Computed values

CCSD(T)//ωB97X-D3(BJ) run on gaseous ZnMe(OSiH3), name: methyl(siloxo)zinc (remark: not checked against measurements) finished: IE_v = 10.57 eV, adiabatic ionization potential = 10.02 eV, adiabatic electron affinity EA_ad = 0.06 eV, negative-ion vertical detachment energy = 1.11 eV
r2SCAN molecular dynamics run on carbon in Fd-3m, cubic, carbon recoil atom, bonded to 4 C, 184-atom cell at 0 K, kicked about 3° off [111], 3° from pointing at a bonded neighbour, on a line that passes 0.1 Å from the C atom 1.5 Å ahead, one trajectory after a recoil of 35.7 eV finished: recoil atom displacement after 23.73 fs = 0.58 Å, recoil atom displacement after 35.57 fs = 0.61 Å, recoil atom displacement after 54.54 fs = 0.31 Å, recoil atom displacement after 81.93 fs = 0.18 Å, recoil atom displacement after 121.56 fs = 0.06 Å
r2SCAN+rVV10 with HSE06 band edges run on 1T-hafnium disulphide in P-3m1, trigonal, B incorporated on the Hf sublattice (remark: this method missed its lab check) finished: highest stable charge state = 1 e, lowest thermodynamically stable charge state = -1 e
LAK on r2SCAN geometries run on a-InGaZnO4 at a low density of 4.75 g/cm³, metal with the most spin at an O vacancy (charge +1) (remark: not checked against measurements; a learned potential made the glass; the isotropic part lacks core polarization; such forms are almost never the stable ones; some sites may ionize in a larger cell) finished: isotropic ¹¹⁵In hyperfine coupling (mean over 20 sites where that is In) = 3281 MHz, ¹¹⁵In isotropic hyperfine parameter a_iso (lower end of the range over 20 sites where that metal is In) = 1400 MHz, maximum ¹¹⁵In a_iso across the 20 sites where that metal is indium = 6823 MHz, scatter (1σ) of the isotropic ¹¹⁵In hyperfine coupling (over 20 sites where that is In) = 1494 MHz, isotropic ¹¹⁵In hyperfine coupling (mean over the 6 sites where it's bonded to 3 O) = 4167 MHz, isotropic ¹¹⁵In hyperfine coupling (mean over the 12 sites where it's bonded to 4 O) = 2819 MHz
PBEsol (partly with r2SCAN force constants) + T-matrix and Boltzmann transport run on wurtzite aluminum nitride in P6_3mc, hexagonal, Mo incorporated on the Al sublattice, charge +1, 2 unpaired electrons, no free-carrier scattering, averaged over directions (remark: the same calculation in r2SCAN missed its lab check on dopants that give free carriers; the defect's scattering is probably a little low; leaves out scattering by the defect's spin or reorientation) finished: number density of defects degrading the 300 K lattice thermal conductivity by 10% = 2.8e+18 cm^-3, number density of defects degrading the 300 K lattice thermal conductivity by 50% = 5.2e+19 cm^-3
r2SCAN+rVV10//rev-vdW-DF2 run on fragmentation of surface-bound CNH2 into surface-bound NH2 and a carbon adatom on the nickel-terminated (100) face of delta-Ni2Si (axes chosen so that b < a < c) (remark: the same calculation in rev-vdW-DF2 missed its lab check; the surface itself rearranges) finished: activation barrier relative to the adsorbed reactant = 1.45 eV
r2SCAN-D4//ωB97X-D3(BJ) run on gas-phase ion-pair formation e⁻ + Rh(MeCp)(cod) → Rh(MeCp)⁻ + cod⁺ + e⁻, cod: 1,5-cyclooctadiene (remark: not checked against measurements; the double hybrid and the other functionals disagree) finished: thermodynamic threshold energy at 0 K = 11.44 eV
rev-vdW-DF2 run on dissociation of adsorbed NHN into adsorbed N2 and H on Mo(321) (remark: not checked against measurements) finished: reaction energy for separately adsorbed reactants and products = -0.95 eV
CCSD(T)//ωB97X-D3(BJ) run on Cl⁻ + BCl2(PH3)⁺ ion-pair channel of gas-phase BCl3(PH3) under electron impact (remark: not checked against measurements) finished: thermodynamic threshold energy at 0 K = 7.04 eV
DFT-r2SCAN run on indium(III) arsenide in F-43m, cubic, (111) coherent twin boundary, a rotation twin, repeated every 36 Å (remark: not checked against measurements) finished: calculated band gap of the perfect crystal = 0.087 eV
r2SCAN+rVV10 run on rearranged form of fluorinated β-Ga2O3(010), with terminal F and bridging F, after replacing 2.2 O per nm² by 2 F each, 1.37 nm² cell (remark: a rebuilt layer, which a real surface needn't reach) finished: initial mean Bader charge of surface Ga later bonded to 1 added F = 2.05 e, mean QTAIM (Bader) atomic charge of surface Ga in the modified surface, 1 added F attached = 2.08 e, average bond length d_avg of unbroken back bonds to F and O (pre-modification, surface Ga that bonds to 1 added F) = 1.944 Å, average length of intact back bonds to F and O after modification, for surface Ga bonded to 1 added F = 1.941 Å
rev-vdW-DF2 with HSE06 band edges run on sinoite (disilicon dinitride oxide), interstitial Na, with the pure elements as reservoirs (remark: a lower state may be missing; not checked against measurements) finished: defect formation energy with E_F halfway between the VBM and CBM = -0.47 eV, lowest-formation-energy charge state at midgap = 1 e